TaTiW8 (space group P-1, No. 2) was studied in r2SCAN meta-GGA, where its volume equals 16.0 Å³ per atom.
Within DFT-LDA, ordered Ge0.5Si0.5 (space group I4/mmm, No. 139) is found to have a volume of 17.1 Å³ per atom.
AlCuYZn (space group R3m, No. 160) was studied in DFT-LDA, where its volume equals 17.4 Å³ per atom.
Au3H3La3P2Sb (space group R3, No. 146) was studied in r2SCAN+D3(BJ)-ATM+SOC, where its volume equals 18.6 Å³ per atom.